{"compound": "oxidative attack of aqueous HO2⁻ on the Si–Ge bond of the Si(GeH3)(OH)2–GeH3 cluster model of SiGe", "system": "multistep oxidation, 1 extra explicit water, 1 M etchant", "method": "LC-ωPBE-D3(BJ)/SMD//B3LYP-D4", "remark": "this method missed its lab check; the change with temperature is unreliable; with so few waters the barrier may be far off; ωB97M-V's barriers for Ge and SiGe are far above those from measured etch rates", "log10 of the Eyring rate per bond in s⁻¹ (80 °C, 1 mol/L of etchant)": 7.4}
{"compound": "Ge–Se bond cleavage in GeH2(OH)-SeGeH3 (a cluster model of GeSe) by OH⁻ in aqueous solution", "system": "adduct-free direct pathway, 1 M etchant, 3 added explicit waters", "method": "PBE0-D3(BJ)/SMD//B3LYP-D4", "remark": "this method missed its lab check; the change with temperature is unreliable", "log10 of the Eyring rate per bond in s⁻¹ (80 °C, 1 mol/L of etchant)": 5.5}
{"compound": "aqueous cleavage of the In-O bond of In(OH)2(H2O)-OSn(OH)3 (a cluster model of an oxide of In, Ga, Zn or Sn, such as IGZO or ITO) by F⁻", "system": "3 additional explicit waters, etchant concentration 1 mol/L, via initial coordination of the entering group to the metal", "method": "r2SCAN-D4/SMD//B3LYP-D4", "remark": "this method missed its lab check; the change with temperature is unreliable; the metal has fewer neighbors than in many solids, so may react far more easily than its film; the metal may hold too few waters; ωB97M-V's barriers on metals are below measured ones; forms with a further bridge, which can be much lower, were left out", "log10 of the Eyring rate per bond in s⁻¹ (80 °C, 1 mol/L of etchant)": 7.0}
{"compound": "oxidation of the Si-Si bond in the silicon cluster model SiH(SiH3)F-SiH3 by aqueous H2O2/HCl", "system": "3 additional explicit water molecules, 1 M preassociated etchant, stepwise oxidation", "method": "LC-ωPBE-D3(BJ)/SMD//B3LYP-D4", "remark": "this method missed its lab check; the change with temperature is unreliable", "log10 of the Eyring rate per bond in s⁻¹ (80 °C, 1 mol/L of preassociated etchant)": -5.6}
{"compound": "the aqueous cleavage of the Si-O bond of Si(NH2)(OH)2-OSiH3 (a cluster model of silicon oxynitride) by HF with H3PO4", "system": "3 further explicit waters, etchant at 1 mol/L, its parts already together, associative path", "method": "ωB97M-V/C-PCM//B3LYP-D4", "remark": "this method missed its lab check; the change with temperature is unreliable; probably overstates the barrier, as another protonated group would leave first", "log10 of the Eyring rate per bond in s⁻¹ (80 °C, 1 mol/L of preassociated etchant)": 3.0, "log10 of the Eyring rate per bond in s⁻¹ (160 °C, 1 mol/L of preassociated etchant)": 4.8}
{"compound": "Si–O bond cleavage in Si(OH)2F-OSi(OH)3 (a cluster model of SiO2) by HF2⁻ in aqueous solution", "system": "cluster-continuum, 1 added explicit waters, etchant at 1 M, addition–elimination via an adduct", "method": "PBE0-D3(BJ)/SMD//B3LYP-D4", "remark": "this method missed its lab check; the change with temperature is unreliable; with so few waters the barrier may be far off", "log10 of the Eyring rate per bond in s⁻¹ (80 °C, 1 mol/L of etchant)": 6.1}
{"compound": "hydrolysis of the Si–O bond in the SiO2 cluster model Si(OH)2F-OSi(OH)3 by H2O in aqueous solution", "system": "no extra explicit waters, [etchant] = 1 mol/L, by an associative mechanism", "method": "PBE0-D3(BJ)/SMD//B3LYP-D4", "remark": "this method missed its lab check; the change with temperature is unreliable", "log10 of the Eyring rate per bond in s⁻¹ (80 °C, in pure water)": -6.6, "log10 of the Eyring rate per bond in s⁻¹ (160 °C, in pure water)": -4.0}
{"compound": "aqueous cleavage of the Si-O bond of Si(OH)3-OGe(OH)3 (a cluster model of SiGe's oxide) by F⁻ with NH4⁺", "system": "3 additional explicit water molecules, 1 M preassociated etchant, associative pathway", "method": "LC-ωPBE-D3(BJ)/SMD//B3LYP-D4", "remark": "this method missed its lab check; the change with temperature is unreliable", "log10 of the Eyring rate per bond in s⁻¹ (80 °C, 1 mol/L of preassociated etchant)": 4.0}
{"compound": "the aqueous cleavage of the Sc-N bond of Sc(OH)F(H2O)-NHSc(OH)2(H2O) (a cluster model of ScN) by HF with H3O⁺", "system": "3 further explicit waters, etchant at 1 mol/L, its parts already together, a path on which the metal first binds the new group", "method": "ωB97M-V/C-PCM//B3LYP-D4", "remark": "this method missed its lab check; the change with temperature is unreliable; the metal has fewer neighbors than in many solids, so may react far more easily than its film; the metal may hold too few waters; ωB97M-V's barriers on metals are below measured ones; forms with a further bridge, which can be much lower, were left out", "log10 of the Eyring rate per bond in s⁻¹ (80 °C, 1 mol/L of preassociated etchant)": 2.9}
{"compound": "Si–Si bond cleavage in the silicon cluster model SiH3-SiH3 by OH⁻ in aqueous solution", "system": "associative attack at 1 molar etchant, with 4 more water molecules included explicitly", "method": "LC-ωPBE-D3(BJ)/SMD//B3LYP-D4", "remark": "this method missed its lab check; the change with temperature is unreliable", "log10 of the Eyring rate per bond in s⁻¹ (80 °C, 1 mol/L of etchant)": 2.6}
{"compound": "reaction of HF with Ge(OH)3–OSiH3 (model compound for oxidized SiGe) that cleaves the Ge–O linkage in aqueous solution", "system": "cluster-continuum, 1 added explicit waters, etchant at 1 M, addition–elimination via an adduct", "method": "ωB97M-V/C-PCM//B3LYP-D4", "remark": "this method missed its lab check; the change with temperature is unreliable", "log10 of the Eyring rate per bond in s⁻¹ (80 °C, 1 mol/L of etchant)": 4.9}
{"compound": "aq. H2O2 oxidation of Ga(OH)2(H2O)-AsH2 (Ga-As bond, GaAs cluster model)", "system": "6 additional explicit water molecules, 1 M etchant, stepwise oxidation", "method": "LC-ωPBE-D3(BJ)/SMD//B3LYP-D4", "remark": "this method missed its lab check; the change with temperature is unreliable; the metal has fewer neighbors than in many solids, so may react far more easily than its film; the metal may hold too few waters; ωB97M-V's barriers on metals are below measured ones", "log10 of the Eyring rate per bond in s⁻¹ (80 °C, 1 mol/L of etchant)": -8.2}